Calculated properties

diamond cubic Si, complex of a substitutional indium dopant and the cobalt interstitial, charge 0, spin 1, about C3v symmetry, nucleus: Si with 4 Si at 2.36 to 2.39 Å and 1 Co at 2.73 Å, 2.73 Å from the atom with the most spin, mean of 3 alike / PBEsol on HSE06 geometries / net spin on the atom (in its Voronoi cell): 0.001 electrons
cubic GaP, complex of sulfur replacing phosphorus and the gallium vacancy, charge -1, spin 1/2, about Cs symmetry, nucleus: Ga with 4 P at 2.34 to 2.38 Å, 2.34 Å from the atom with the most spin, mean of 2 alike / HSE06 hybrid DFT / net spin on the atom (in its Voronoi cell): 0.004 electrons / net s spin on the atom (in its PAW sphere): -0.003 electrons / net p spin on the atom (in its PAW sphere): -0.002 electrons / net d spin on the atom (in its PAW sphere): 0.005 electrons
baddeleyite-type HfO$_{2}$, complex of calcium replacing hafnium and tantalum replacing hafnium, charge 0, spin 1/2, about C1 symmetry, nucleus: Ta with 7 O at 1.87 to 2.24 Å, part of the defect, 3.85 Å from the atom with the most spin / r2SCAN on HSE06 geometries (remark: this charge is never the stable one) / net spin on the atom (in its Voronoi cell): -0.001 electrons
C in Fd-3m, Sn on C's site next to a vacancy of C, charge +1, spin 1/2, about C2h symmetry, nucleus: Sn with 6 C at 2.09 to 2.10 Å, part of the defect, 2.09 Å from the atom with the most spin / HSE06 hybrid DFT / net spin on the atom (in its Voronoi cell): -0.003 electrons / net s spin on the atom (in its PAW sphere): -0.022 electrons / net p spin on the atom (in its PAW sphere): -0.049 electrons / net d spin on the atom (in its PAW sphere): 0.121 electrons / net f spin on the atom (in its PAW sphere): 0.005 electrons
A-type La$_{2}$O$_{3}$, complex of zirconium replacing lanthanum and the hydrogen interstitial, charge +1, spin 1/2, about C1 symmetry, nucleus: La with 7 O at 2.35 to 2.73 Å, 3.44 Å from the atom with the most spin / PBEsol on HSE06 geometries (remark: this charge is never the stable one) / net spin on the atom (in its Voronoi cell): 0.015 electrons
3C-SiC in F$\bar{4}$3m, cubic, magnesium replacing silicon, 3C polytype, charge +1, spin 3/2, about Td symmetry, nucleus: C with 4 Si at 1.88 to 1.89 Å, 2.92 Å from the atom with the most spin, mean of 12 alike / r2SCAN on HSE06 geometries / net spin on the atom (in its Voronoi cell): 0.054 electrons
ordered Hf$_{0.5}$Zr$_{0.5}$O$_{2}$ in Pc, monoclinic, scandium replacing hafnium, polar orthorhombic phase, Hf and Zr in alternate (001) planes, charge +1, spin 1, about C1 symmetry, nucleus: Sc with 7 O at 2.08 to 2.25 Å, part of the defect, 2.15 Å from the atom with the most spin / HSE06 hybrid DFT (remark: a lower, rearranged state exists) / net spin on the atom (in its Voronoi cell): -0.019 electrons / net s spin on the atom (in its PAW sphere): -0.003 electrons / net p spin on the atom (in its PAW sphere): -0.004 electrons / net d spin on the atom (in its PAW sphere): -0.019 electrons
wurtzite AlN, complex of sulfur replacing nitrogen and zirconium replacing aluminum, charge 0, spin 1, about C3v symmetry, nucleus: Zr with 4 N at 2.12 to 2.46 Å and 1 S at 2.43 Å, part of the defect and with the most spin / DD-PBE0 on HSE06 geometries / net spin on the atom (in its Voronoi cell): 1.039 electrons